Crystal; Space group; Case; Theory; Volume [Å³/atom]
ordered Rb0.5K0.5Au; Fm-3m, #225; at 4 GPa; MACE-MPA-0 (machine-learned potential); 28